Calculated properties

OsSiS (Pmn21), temperature: 300, mass of: Os, mass: 300.0 by Boltzmann equation in the hybrid HSE06, with Os's mass set to 300 → wave-like tunneling fraction of κ_L at 300 K from the HSE06 Boltzmann transport equation with one element's atomic mass altered 0.16 %, relative contribution of four-phonon processes to the scattering of heat-carrying modes at 300 K, from the HSE06 Boltzmann transport equation with the atomic mass of one element modified 1.9 %, MFP above which phonons carry half of the heat at 300 K (HSE06 Boltzmann transport, mass of one element altered) 198.7 nm, a-axis lattice thermal conductivity at 300 K (BTE, HSE06, atomic mass of one element modified) 46.06 W m-1 K-1, lattice thermal conductivity along the b axis at 300 K from the Boltzmann transport equation in HSE06 with the atomic mass of one element changed 36.82 W m-1 K-1, HSE06 phonon thermal conductivity in the c direction at 300 K from the Boltzmann transport equation with the mass of one atomic species changed 35.49 W m-1 K-1
delafossite CuRhO2 (R-3m), temperature: 300, mass of: O, mass: 64.0 by Boltzmann equation in the hybrid HSE06, with O's mass set to 64 → wave-like tunneling fraction of κ_L at 300 K from the HSE06 Boltzmann transport equation with one element's atomic mass altered 0.00 %, relative contribution of four-phonon processes to the scattering of heat-carrying modes at 300 K, from the HSE06 Boltzmann transport equation with the atomic mass of one element modified 11.0 %, MFP above which phonons carry half of the heat at 300 K (HSE06 Boltzmann transport, mass of one element altered) 129.4 nm, a-axis lattice thermal conductivity at 300 K (BTE, HSE06, atomic mass of one element modified) 55.23 W m-1 K-1, lattice thermal conductivity along the b axis at 300 K from the Boltzmann transport equation in HSE06 with the atomic mass of one element changed 55.23 W m-1 K-1, HSE06 phonon thermal conductivity in the c direction at 300 K from the Boltzmann transport equation with the mass of one atomic species changed 47.30 W m-1 K-1